Simulation summary

Calculations on the band of the antisymmetric Si-O stretch of O bonded to two Si (one mode per cell) at the reacting site after the step O-H* + Si(nPr)Cl3 → O-Si(nPr)Cl2* + HCl on OH-terminated α-cristobalite SiO2(101) with 4.9 single Si-OH groups per nm² (1.6 nm² per periodic cell) with r2SCAN+rVV10 (remark: the product may have lower forms) yield a d_avg of the bonds involved in the stretching mode of 1.622 Å and a k∥ (Cartesian, interatomic, along the bond) of 25.9 eV/Å².
With r2SCAN+rVV10, we obtain for the band of the As-H stretch of AsH2 bonded to Si (the lower in wavenumber of 2 such; one mode per cell) at the reacting site after the step AsH3(g) → AsH2* + H* (at neighbouring atoms of two dimers in one row (bare Si and bare Ge)) on silicon (001) (clean, 2x1 reconstruction) (2.4 nm² per periodic cell) (remark: the product may have lower forms) a d_avg of the bonds involved in the stretching mode of 1.526 Å and a k∥ (Cartesian, interatomic, along the bond) of 16.1 eV/Å².
Calculations on the band of the antisymmetric Si-N stretch of NH bonded to two Si (one mode per cell) at the reacting site before the step N-H* + Hf(NMe2)4 → N-Hf(NMe2)3* + HNMe2 on β-Si3N4(0001) with NH2 and NH coverages of 6.0 and 6.0 nm⁻² (1.5 nm² per periodic cell) with rev-vdW-DF2 yield a d_avg of the bonds involved in the stretching mode of 1.718 Å.
Calculations on the band of the O-H stretch of hydrogen-bonded OH bonded to three Al (one mode per cell) on amorphous Al2O3 with 7.2 OH/nm² (1.1 nm² per periodic cell) with r2SCAN+rVV10 (remark: one small patch, and a learned potential made the glass) yield a d_avg of the bonds involved in the stretching mode of 1.053 Å, a k∥ (Cartesian, interatomic, along the bond) of 17.3 eV/Å² and a dHB(H···O) of 1.47 Å.
With rev-vdW-DF2, we obtain for the band of the antisymmetric Si-Cl stretch of Cl bonded to Si (one mode per cell) at the reacting site after the step SiH2Cl2(g) → SiHCl2* + H* (at two bonded surface atoms (bare Ge and bare Ge)) on H-terminated Ge(110) (apart from the reaction site) (1.4 nm² per periodic cell) (remark: the product may have lower forms) a d_avg of the bonds involved in the stretching mode of 2.074 Å.